At the HSEsol level, a 2D sheet of rhombohedral magnesium indium selenide (MgIn₂Se₄) (R3̄m) (1-layer slab) shows an electron affinity of 4.39 eV.
According to DFT-PBEsol, a v_Ca× center in hexagonal CaMg₂ intermetallic (P6₃/mmc) (36-atom supercell, Mg-rich conditions) (remark: doubtful) has a defect formation energy of 1.34 eV.